Calculated properties

r²SCAN predicts that a neutral Sc vacancy in ScAu4Zn3 in P4/mmm (32-atom cell) has a density of states N(E) averaged over approximately E_F ± 0.4 eV of 0.344 states/eV per atom.
HSE03 gives the neutral Mn_Mg defect (next to 12 Mg) in hexagonal Mg₁₄MnBi in P-6m2, #187 (32-atom host supercell) a density of states N(E) averaged over approximately E_F ± 0.4 eV of 0.413 states/eV per atom, an electron spin polarization in an energy window around E_F of -10.30 %, a total magnetic moment per cell of 12.2 μ_B and a highest spin moment of any atom of 4.602 μ_B.
HSE12 predicts that the neutral Va_Se defect in orthorhombic Sc₄As₃Se in Cmmm, #65 (32-atom host supercell) has a density of states N(E) averaged over approximately E_F ± 0.4 eV of 0.225 states/eV per atom.
r²SCAN gives Al substituting for Ge in Sr2NiGe in R3m (1 in 7) a density of states N(E) averaged over approximately E_F ± 0.4 eV of 0.817 states/eV per atom.
optB88-vdW predicts that monoclinic Ag₃Cu₂InSn₂ in Pm, #6 has a density of states N(E) averaged over approximately E_F ± 0.4 eV of 0.322 states/eV per atom.
rMS-RPBEl gives C substituting for N in Co4N in Pm-3m (1 in 8) a density of states N(E) averaged over approximately E_F ± 0.4 eV of 0.919 states/eV per atom, an electron spin polarization in an energy window around E_F of -69.92 %, a total magnetic moment per cell of 51.23 μ_B and a highest spin moment of any atom of 2.054 μ_B.
r²SCAN gives the neutral Cr_Pt defect (next to 4 Hf and 8 Pt) in tetragonal HfCrPt₆ in P4/mmm, #123 (32-atom host supercell) a density of states N(E) averaged over approximately E_F ± 0.4 eV of 0.763 states/eV per atom, an electron spin polarization in an energy window around E_F of 51.51 %, a total magnetic moment per cell of 16.88 μ_B and a highest spin moment of any atom of 3.458 μ_B.
GGA-PBEsol predicts that Ag substituting for Ir in MgNbIrNi in F-43m (1 in 8) has a density of states N(E) averaged over approximately E_F ± 0.4 eV of 0.819 states/eV per atom.
rev-vdW-DF2 gives the Al_Ga defect in cubic ZrCu₂Ga in Fm-3m, #225 (substitution level 1/8) a density of states N(E) averaged over approximately E_F ± 0.4 eV of 0.302 states/eV per atom.
TM gives a neutral Ba vacancy in BaRu2BP in I4mm (25-atom cell) (remark: doubtful: the average over energy may be far from the value at the Fermi level itself, and can even change the other way) a density of states N(E) averaged over approximately E_F ± 0.4 eV of 0.452 states/eV per atom.
MS1 predicts that the neutral Va_Ti defect in tetragonal TiMo₅Pt₂ in P-4m2, #115 (32-atom host supercell) has a density of states N(E) averaged over approximately E_F ± 0.4 eV of 0.937 states/eV per atom.
HSE gives the Zr_Fe defect in cubic Co₂FeSi in Fm-3m, #225 (substitution level 1/8) a density of states N(E) averaged over approximately E_F ± 0.4 eV of 0.141 states/eV per atom, an electron spin polarization in an energy window around E_F of 99.31 %, a total magnetic moment per cell of 44 μ_B and a highest spin moment of any atom of 3.323 μ_B.
GGA-PBEsol predicts that the Hf_Ta defect (site 3 of 3) in rhombohedral Ta₃TiVC₅ in R3m, #160 (substitution level 1/12) (remark: doubtful: the cell's symmetry or starting geometry may have kept it from a lower structure) has a density of states N(E) averaged over approximately E_F ± 0.4 eV of 0.345 states/eV per atom.
r²SCAN gives Ta substituting for W (site 1 of 2) in W3O8 in P2/c (1 in 12) a density of states N(E) averaged over approximately E_F ± 0.4 eV of 0.373 states/eV per atom.
r2SCAN+D3(BJ) gives the Rh_Ta defect (site 1 of 2) in 6R-TaSe₂ in R3m, #160 (substitution level 1/8) (remark: doubtful: the cells may differ in a second way, such as a distortion that only some of them made, so their differences needn't come from the stated change) a density of states N(E) averaged over approximately E_F ± 0.4 eV of 0.435 states/eV per atom.
LDA gives hexagonal Co₅Ge₃ in P6₃/mcm, #193 a density of states N(E) averaged over approximately E_F ± 0.4 eV of 1.158 states/eV per atom, an electron spin polarization in an energy window around E_F of -39.60 % and a highest spin moment of any atom of 0.572 μ_B.
GGA-PBEsol predicts that the Ge_Si defect in tetragonal ZrPd₂Si₂ in I4/mmm, #139 (substitution level 1/10) has a density of states N(E) averaged over approximately E_F ± 0.4 eV of 0.517 states/eV per atom.
HSE predicts that tetragonal Fe₅Si₃ in I4/mcm, #140 has a density of states N(E) averaged over approximately E_F ± 0.4 eV of 0.231 states/eV per atom, an electron spin polarization in an energy window around E_F of -22.02 % and a highest spin moment of any atom of 2.346 μ_B. Experiment gives Fe5Si3 (Mn5Si3 type, P63/mcm) an ordered moment of 1.55 μB (for Fe, other of two inequivalent Fe sites).
vdW-DF3-opt1 gives the Ta_Cu defect in cubic TiCu₂Al in Fm-3m, #225 (substitution level 1/16) a density of states N(E) averaged over approximately E_F ± 0.4 eV of 0.508 states/eV per atom.
r2SCAN+SOC predicts that a neutral Ge vacancy in Cu2GeTe3 in Fdd2 (24-atom cell) has a density of states N(E) averaged over approximately E_F ± 0.4 eV of 0.450 states/eV per atom.
vdW-DF-C09 predicts that Ni substituting for Cu in YCu4Al2 in I4/mmm (1 in 16) has a density of states N(E) averaged over approximately E_F ± 0.4 eV of 0.387 states/eV per atom.
r²SCAN gives the Cd_In defect in tetragonal AuAg₂In in I-4m2, #119 (substitution level 1/8) a density of states N(E) averaged over approximately E_F ± 0.4 eV of 0.300 states/eV per atom.
HSE gives the neutral Co_P defect in tetragonal Ta₄CoP in I422, #97 (24-atom host supercell) a density of states N(E) averaged over approximately E_F ± 0.4 eV of 0.486 states/eV per atom.
r²SCAN gives the neutral Va_Pt defect (site 5 of 5) in tetragonal ScPt₁₂Sn₃ in P4/mmm, #123 (32-atom host supercell) a density of states N(E) averaged over approximately E_F ± 0.4 eV of 0.419 states/eV per atom.
LDA gives the In_Ga defect in monoclinic BaMnGa₂Ge in P2/m, #10 (substitution level 1/12) a density of states N(E) averaged over approximately E_F ± 0.4 eV of 0.412 states/eV per atom.
r2SCAN+D4 predicts that C substituting for P (site 1 of 2) in La4SbP2Se in P2/m (1 in 8) has a density of states N(E) averaged over approximately E_F ± 0.4 eV of 0.273 states/eV per atom.
PBEsol+SOC predicts that the Co_Cr defect in tetragonal YbCr₄Al₈ in I4/mmm, #139 (12.5% Co-doped) (remark: doubtful; 4f moments left out) has a density of states N(E) averaged over approximately E_F ± 0.4 eV of 0.694 states/eV per atom, a total magnetic moment per cell of 5.495 μ_B, a highest spin moment of any atom of 1.765 μ_B and a maximum absolute m_orb over all atomic sites of 0.028 μ_B.
r²SCAN predicts that IrCuZn6 in Pmm2 has a density of states N(E) averaged over approximately E_F ± 0.4 eV of 0.280 states/eV per atom.
GGA-PBEsol predicts that the In_Al defect in rhombohedral Ta₂NiAl₃ in R-3m, #166 (substitution level 1/12) has a density of states N(E) averaged over approximately E_F ± 0.4 eV of 0.560 states/eV per atom.
r²SCAN predicts that the neutral Va_Mo defect in tetragonal NbMoO₄ in I-4m2, #119 (30-atom host supercell) has a density of states N(E) averaged over approximately E_F ± 0.4 eV of 0.428 states/eV per atom.
r2SCAN+rVV10 predicts that the Ni_Pd defect in tetragonal LaYPd₂ in P4/mmm, #123 (substitution level 1/16) has a density of states N(E) averaged over approximately E_F ± 0.4 eV of 0.732 states/eV per atom.
HSE12s gives the neutral Va_Te defect (next to 3 Pt) in trigonal TiPtTe₄ in P-3m1, #164 (24-atom host supercell) a density of states N(E) averaged over approximately E_F ± 0.4 eV of 0.367 states/eV per atom.